Crystal; Space group; System; Theory; Ionization potential (IP) [eV]
geikielite (MgTiO3); R-3; (10-11) surface, 16.7 Å film; DFT (PBEsol); 6.2